Calculated properties

crystal & symmetry & theory & result \\
\hline
LaLuAg2Te4 & Cmm2 & r2SCAN+rVV10 & density 7.11 g/cm³; energy above competing phases 48 meV/atom; cohesive energy 4.21 eV/atom \\
Zn2Rh3Y & Cmmm, no. 65 & r²SCAN & formation energy -0.52 eV per atom \\
Li2Na2SeS & P-6m2, no. 187 & r2SCAN+rVV10 & net magnetic moment 0.00 μB per atom \\
ThTe4 & P4/nmm, no. 129 & r2SCAN with spin-orbit coupling & inversion energy by r2SCAN (negative if inverted) -0.72 eV \\